Calculated properties

crystal, symmetry, system, method, result
Ag₂Ti₂P₂S₁₁, "Pnma, #62", -, r2SCAN+rVV10, exfoliation energy per unit area 23.6 meV/Å²; layer exfoliation energy (ΔE_exf) 40 meV atom⁻¹; monolayer ionization energy 5.74 eV; 1L electron affinity 4.86 eV
C14 TiZn₂(10-11) surface, -, terminated by 2 Zn over Zn, r2SCAN meta-GGA, E_vac − E_F 4.53 eV
V₃Te₄(100) surface, "C2/m, #12", terminated by half a plane of V over Te, r2SCAN meta-GGA, azimuthally averaged tensile surface stress -0.2 N/m
In4AsP3, Amm2, -, r2SCAN+rVV10, formation enthalpy -0.35 eV per atom
Sr₃TeS₂, "Immm, #71", "hydrogen interstitial defect, at the defect's most favorable μ limit", r2SCAN+rVV10 with HSE06 band edges, energy of defect formation with the Fermi level at the gap centre 1.78 eV
alpha-aluminum(III) oxide, -, pair made of a hydrogen interstitial defect and a hydrogen interstitial defect, HSE06 hybrid DFT, (2+/0) transition level above the valence band 4.12 eV; (2+/0) transition level below the conduction band 3.99 eV; (0/2−) transition level above the valence band 7.14 eV; (0/2−) transition level below the conduction band 0.97 eV
Ba3V4O13, C2/c, "(20-1) surface, ending in O over O and VO3, from the bulk band edges", r2SCAN meta-GGA, IP 7.78 eV
YZrAs(101) surface, "I4/mmm, #139", terminated by As over Zr, r2SCAN meta-GGA, E_vac − E_F 3.85 eV